First-principles data

At the r2SCAN meta-GGA level, neutral V_Ir (site 4 of 4) in Nb2Ir9Rh (P4/mmm) (48-atom cell, from the pure elements) shows a defect formation energy of 2.4 eV.

At the HSE06 hybrid DFT level, neutral V_Ni (next to 3 Ge) in La2Ni2GeSi (P-6m2) (24-atom cell, from the pure elements) (remark: doubtful: it includes the strain energy of another functional's geometry) shows a defect formation energy of 0.9 eV.

At the PET-OMAD-S (machine-learned potential) level, neutral Ag_Zn (site 2 of 3) in Ba2MgAg3Zn4 (P-4m2) (30-atom cell, from the pure elements) shows a defect formation energy of 0.1 eV.

At the r2SCAN meta-GGA level, neutral Pd_Zr in Zr2PdSi2 (P4/mbm) (40-atom cell, from the pure elements) shows a defect formation energy of 1.8 eV.

At the DFT (PBEsol) level, neutral V_Sn in SrMnSn (P4/nmm) (24-atom cell, from the pure elements) shows a defect formation energy of 2.9 eV.

At the r2SCAN meta-GGA level, neutral Si_Co in CoPdSi4 (R-3m) (24-atom cell, from the pure elements) shows a defect formation energy of 3.8 eV.

At the r2SCAN meta-GGA level, neutral Mo_Se in MoVS2Se2 (P-6m2) (24-atom cell, from the pure elements) (remark: doubtful: it includes the strain energy of another functional's geometry) shows a defect formation energy of 3.7 eV.

At the HSE06 hybrid DFT level, neutral Al_Hf in Hf2Ga2Al (Fdd2) (30-atom cell, from the pure elements) (remark: doubtful: it includes the strain energy of another functional's geometry) shows a defect formation energy of 2.3 eV.

According to HSE06 hybrid DFT, a neutral In-on-Ba antisite in Ba2Ag4InSn3 (P-4m2) (30-atom cell, from the pure elements) (remark: doubtful: it includes the strain energy of another functional's geometry) has a defect formation energy of 2.8 eV.

According to SevenNet-0 (machine-learned potential), neutral V_Sr in Sr2Zr2Sb2OF2 (I4/mmm) (36-atom cell, from the pure elements) has a defect formation energy of 3.1 eV.

At the MACE-MPA-0 (machine-learned potential) level, neutral Zn_N (next to 4 Li, 3 Mg and 1 Zn) in Li2MgZnN2 (R3m) (24-atom cell, from the pure elements) shows a defect formation energy of 4.5 eV.

According to DFT (PBEsol), neutral Cu_i in Ca6TiO8 (Fm-3m) (30-atom cell, from the pure elements) has a defect formation energy of 2.9 eV.